Computed values

formula & case & theory & remark & log10 k (s⁻¹) for barrier crossing from the adsorbed state, 800 °C & log10 k (s⁻¹) for barrier crossing from the adsorbed state, 1000 °C \\
\hline
hydrogen-passivated silicon (001) 2×1 surface having SB steps with rebonded edge atoms & reaction SiCl2(g) + H* → SiHCl2* (insertion in a surface bond) at a surface Si atom that is rebonded to a step, 4.73 nm² cell & transition-state theory on ωB97M-V//r²SCAN+rVV10 & not checked against measurements & 7.8 & 8.5 \\